First-principles data

* Ba4Zn3CdO4Se4 (space group Pm): PBE mean nearest-neighbour (NN) separation for zinc 1.931 Å, mean nearest-neighbour (NN) separation for cadmium 2.314 Å